Calculated properties

| Compound | System | Theory | Remark | Result |
|---|---|---|---|---|
| short-circuited Pt/KNbO3/Pt heterostructure (tetragonal P4mm film, all layers (001)-oriented) | 16 cation planes, NbO2-terminated bottom and KO-terminated top, fcc Pt electrodes strained to the film, abrupt single-domain model, P up after spontaneous switching from P down, planes numbered from the bottom interface | r2SCAN+rVV10 | not checked against measurements | out-of-plane polar cation-anion offset in cation plane 13 0.16 Å; out-of-plane polar cation-anion offset in cation plane 14 0.09 Å; out-of-plane polar cation-anion offset in cation plane 15 0.18 Å; out-of-plane polar cation-anion offset in cation plane 16 -0.14 Å |
| short-circuited metal-ferroelectric-metal capacitor of P4mm PbZr0.5Ti0.5O3(001) with SrO-terminated SrVO3(001) as the metal | 17 cation planes thick, ending in (Zr,Ti)O2, ordered alloy, cubic perovskite SrVO3 strained to fit the film, abrupt single-domain model, planes counted from the interface that the polarization points away from | r2SCAN+rVV10 | not checked against measurements | out-of-plane polar cation-anion offset in cation plane 13 0.28 Å; out-of-plane polar cation-anion offset in cation plane 14 0.38 Å; out-of-plane polar cation-anion offset in cation plane 15 0.28 Å; out-of-plane polar cation-anion offset in cation plane 16 0.37 Å; out-of-plane polar cation-anion offset in cation plane 17 0.23 Å |